Simulation summary

## cubic BaTiO3 (space group Pm-3m)
HSEsol results
theoretical minimum vertical band gap: 3.119 eV
lab value: band gap = 3.41 eV (thermal gap from high-temperature equilibrium conductivity (above 600 C), conductivity minimum vs PO2)

## 9R Li (space group R-3m), +2% uniaxial strain along [0001]
PET-MAD-S 1.6 (machine-learned potential) results
remark: without LO-TO splitting
highest phonon wavenumber at q = 0 (without LO–TO splitting): 260 cm^-1

## In₂GeSiO₇ (space group Cm, No. 8), strained +2.25% in shear between [001] and [010]
GGA-PBEsol results
remark: doubtful
harmonic mean of the directional hole effective masses: 2.397 mₑ

## MoSTe (space group R3m, No. 160), (0001) biaxial strain, ε = +2.4%
SevenNet-0+D3(BJ) (machine-learned potential) results
strain energy Es: 13.22 meV atom⁻¹
mean biaxial stress (tension positive): 4.095 GPa